Computed values

Within r²SCAN+rVV10//rev-vdW-DF2, the bond-breaking step CH$_3$CHCH$_2$N(CH$_3$)CH$_3$* → CH$_3$CHCH$_2$* + N(CH$_3$)$_2$* on the Al/Cu-terminated (101) slab of θ-CuAl$_2$ (remark: the same calculation in rev-vdW-DF2 missed its lab check) is found to have an activation energy from the adsorbed reactant of 1.07 eV.

Within HISS, tungsten at an interstitial site (W$_\text{i}$) in m-HfO$_2$ (net spin 0 μB at charge +6 and 1 μB at charge +5) (remark: an unsure charge correction; such values missed their lab check) is found to have an emission FWHM at 0 K for electron capture in charge state +6 of 0.53 eV.

The etch step (*Ge)(*GeH)(*Si)Si(OH) + HF(g) → (*Ge)(*Si)SiF(OH) + *GeH2 (HF breaking the Si-Ge dimer bond) on (100)-oriented Si$_{0.5}$Ge$_{0.5}$ with every surface dimer passivated as Si–OH and Ge–H, on alternate sides of the dimer row (at the Si that starts bonded to O at 1.66, Si at 2.36, Ge at 2.40 and Ge at 2.46 Å, whose 2.46 Å bond breaks, 1.22 nm² cell) was studied in transition-state theory on HSE06-D3(BJ)//r²SCAN+rVV10 with a ωB97M-V cluster correction (remark: r2SCAN+rVV10 missed its lab check on barriers; one random arrangement of the alloy), where its log10(k/s⁻¹) for barrier crossing from the adsorbed state at 25 °C equals -16.1, its log10(k/s⁻¹) for barrier crossing from the adsorbed state at 250 °C equals -3.7 and its log10(k/s⁻¹) for barrier crossing from the adsorbed state at 600 °C equals 3.0.

A C atom (in C12H9Co2O6; bonded to 3 H and C; one of 3 alike) of reacted dicobalt hexacarbonyl tert-butylacetylene (split into C12H9Co2O6 (on Pt) and H (on Pt)) on bare Pt(111) (coverage 0.94 per nm²) was studied in r²SCAN on r²SCAN+rVV10 geometries (remark: other products may be lower; a charge-transfer final state, so the main line may lie higher), where its final-state Bader charge of C, including the core-hole charge equals -1.10 e and its Bader electrons gained by the adsorbate upon core-hole creation (overestimates the charge transfer) equals 0.78.

Within r²SCAN + T-matrix and Boltzmann transport, germanium at the aluminum position (GeAl) in B3 AlSb (charge -1, Ge relaxed off the site, like an interstitial beside a vacancy, no free-carrier scattering, 1e20 defects/cm³, 300 K, relaxation-time approximation) (remark: this method missed its lab check on dopants that give free carriers; the defect's scattering is probably a little low) is found to have a frequency below which phonons contribute 50% of κ$_L$ of 0.91 THz and a MFP at the 50% point of the phonon thermal conductivity accumulation function of 500 nm.

Hf$_{0.5}$Zr$_{0.5}$O$_2$:(Sc,V) in the polar Pca2₁ phase, on 9.38% and 9.38% of cation sites respectively (stress-free, one quasi-random Hf13Zr13Sc3V3O64 cell) was studied in DFT-PBEsol (remark: not checked against measurements), where its lattice constant a equals 5.267 Å, its unit-cell edge b equals 5.000 Å and its c equals 5.044 Å.

a single Ru adatom on the Ta(110) surface whose outermost layer is one-quarter Mn was studied in RPBE (remark: the same calculation in r2SCAN+rVV10 missed its lab check on metal adatoms; the clean slab's structure differs between functionals; the added element's arrangement is assumed), where its ΔE$_{ads}$ from the free atom (negative = exothermic) equals -6.096 eV.

gold (100) surface, bare before adsorption, with 0.7 × 10¹⁴ I atoms/cm² adsorbed (1.34 nm² cell) was studied in rev-vdW-DF2//r²SCAN+rVV10 (remark: r2SCAN+rVV10 missed its lab check on level shifts), where its work function equals 5.30 eV and its Δφ vs. the unmodified surface equals -0.01 eV.